Calculated properties

## SrCa4Au2 intermetallic (space group P2_1/m, no. 11)
DFT (r2SCAN) results
Sr 4d partial density of states at the Fermi level per eV per Sr atom: 0.85
Ca 3d partial density of states at the Fermi level per eV per Ca atom: 0.65
Au 5d partial density of states at the Fermi level per eV per Au atom: 0.044

## Fe3TiSb2(PO4)6 (space group P1, no. 1)
r2SCAN+U shifted to the HSE06 gap results
refractive index at 589 nm in a direction 25° from the b axis: 1.91
refractive index n at 52° from [100] (λ = 589 nm): 1.92
refractive index (589 nm, 15° from c): 1.94